Calculated properties

compound & symmetry & case & method & remark & result \\
\hline
TaSn$_2$ intermetallic & Fddd & - & r²SCAN+D3(BJ)-ATM & - & formation energy from the elements 0.0 eV/atom \\
Fe$_6$B$_2$Si & Immm & neutral Fe vacancy (V$_{\mathrm{Fe}}$) (3-fold site), 36-atom host supercell, chemical potentials taken from the elemental phases & LDA & doubtful: it includes the strain energy of another functional's geometry & defect formation enthalpy ΔH$_f$ 2.2 eV \\
HfTi2Zn3 & P4/mmm & - & MS-B86bl & doubtful: it includes the strain energy of another functional's geometry & formation energy from the elements -0.2 eV/atom \\
Ni5InP & P4/mmm & Ag substituting for Ni (12-fold site), 1 in 20 & PET-OMat-S (machine-learned potential) & - & substitutional energy 0.7 eV \\
Ti$_2$MoNi$_9$ intermetallic & P4/mmm & Ag dopant on a Ni site (Ag$_{\mathrm{Ni}}$) (site 3 of 4), 1/36 substitution & r²SCAN & - & unit-cell parameter a 3.609 angstrom; unit-cell edge length c 10.77 angstrom; mean distance between the dopant and its 12 nearest neighbours 2.615 angstrom; atomic volume change ΔΩ/Ω$_0$ 1.538 % \\
BaSr$_4$Ca intermetallic & P4/mmm & (110) surface, 13.3 Å thick film & BEEF-vdW & doubtful: it includes the strain energy of another functional's geometry & surface energy σ 0.4 J m-2 \\
LaAt3 & Cmcm & - & r²SCAN+D3(BJ) & doubtful & CBM effective mass 1.91 m_e \\
MgCu2SiSSe3 & Cm & Te substituting for S, 1 in 4 & optB88-vdW & - & calculated largest gap near E$_F$ 0.900 eV; calculated gap between the highest occupied and lowest unoccupied levels 0.900 eV \\
(010) ordered In$_{0.5}$Ga$_{0.5}$P$_{0.75}$As$_{0.25}$ surface & Cm & 10.1 Å thick film & r²SCAN & - & conduction band minimum below the vacuum level 3.8 eV \\
manganese palladium oxide MnPdO$_4$ & C2/m & two-dimensional crystal, 2-layer & mTASK & not the ground state & net spin moment 0.5 Bohr magnetons per atom \\
bismuth chromium fluoride BiCrF$_6$ & R$\bar{3}$ & neutral Bi vacancy (V$_{\mathrm{Bi}}$), 32-atom simulation cell & HSE06 & doubtful & calculated largest gap near E$_F$ 2.762 eV \\
Li2MnSiO4 & Pmn21 & neutral O vacancy (site 1 of 3), 32-atom cell & PBEsol+DMFT & - & maximum dynamically screened moment of a d shell in the paramagnetic state 4.838 μB; largest unscreened (instantaneous) d-shell local moment 4.855 μB \\
TaRhAl$_2$ intermetallic & P4/mmm & (110) surface, 4.1 Å thick film & SOGGA & doubtful & density of states within about 0.2 eV of the Fermi energy 0.610 states/eV per atom \\
Ba2ScSbO6 & Fm-3m & P substituting for O, 1 in 24 & BEEF-vdW & doubtful: it includes the strain energy of another functional's geometry & substitutional energy 7.4 eV \\
RbTi5Se8 & C2/m & neutral Ti vacancy (site 3 of 3), 28-atom cell, from the pure elements & r²SCAN & - & defect formation enthalpy ΔH$_f$ 2.3 eV \\
(100) Sr$_2$Ca$_2$SbBiO surface & I4mm & 4.8 Å thick film & HSE06 & doubtful: it includes the strain energy of another functional's geometry & surface energy σ 0.7 J m-2 \\